{"compound": "monoclinic (P21/c) HfO2 with Co on 6.25% of the cation sites and compensating vacancies on 3.12% of the O sites", "system": "stress-free, one quasi-random Hf30Co2O62 cell", "method": "r2SCAN+rVV10", "effective coordination number of cobalt": 5.5, "mean bond distance of Co to its bonded neighbours [Å]": 2.111, "effective coordination number of hafnium": 6.6, "mean bond distance of Hf to its bonded neighbours [Å]": 2.118, "effective coordination number of oxygen": 3.4, "mean bond distance of O to its bonded neighbours [Å]": 2.119}
{"compound": "cobalt-doped tetragonal Hf0.5Zr0.5O2 (space group P42/nmc) with Co on 3.12% of its cation sites and compensating vacancies on 1.56% of its O sites", "system": "cell and ions relaxed to zero stress, single Zr16Hf15CoO63 SQS cell", "method": "r2SCAN+rVV10", "effective coordination number of cobalt": 4.3, "mean bond distance of Co to its bonded neighbours [Å]": 2.048, "effective coordination number of hafnium": 6.6, "mean bond distance of Hf to its bonded neighbours [Å]": 2.134, "effective coordination number of zirconium": 6.7, "mean bond distance of Zr to its bonded neighbours [Å]": 2.154}
{"compound": "ZrO2 (polar orthorhombic Pca2₁) doped with Co on 3.12% of the cation sublattice and charge-balanced by vacancies on 1.56% of O sites", "system": "cell and ions relaxed to zero stress, single Zr31CoO63 SQS cell", "method": "r2SCAN+rVV10", "effective coordination number of cobalt": 5.4, "mean bond distance of Co to its bonded neighbours [Å]": 2.108, "effective coordination number of zirconium": 6.7, "mean bond distance of Zr to its bonded neighbours [Å]": 2.143, "effective coordination number of oxygen": 3.4, "mean bond distance of O to its bonded neighbours [Å]": 2.141}
{"compound": "Co-doped m-HfO2 (P21/c), 3.12 cat% Co, with 1.56% compensating O vacancies", "system": "cell and ions relaxed to zero stress, single Hf31CoO63 SQS cell", "method": "r2SCAN+rVV10", "effective coordination number of cobalt": 5.7, "mean bond distance of Co to its bonded neighbours [Å]": 2.118, "effective coordination number of hafnium": 6.7, "mean bond distance of Hf to its bonded neighbours [Å]": 2.122, "effective coordination number of oxygen": 3.4, "mean bond distance of O to its bonded neighbours [Å]": 2.123}
{"compound": "Co-doped m-ZrO2 (P21/c), 9.38 cat% Co, with 4.69% compensating O vacancies", "system": "cell and ions relaxed to zero stress, single Zr29Co3O61 SQS cell", "method": "r2SCAN+rVV10", "effective coordination number of cobalt": 5.7, "mean bond distance of Co to its bonded neighbours [Å]": 2.118, "effective coordination number of zirconium": 6.5, "mean bond distance of Zr to its bonded neighbours [Å]": 2.130, "effective coordination number of oxygen": 3.4, "mean bond distance of O to its bonded neighbours [Å]": 2.131}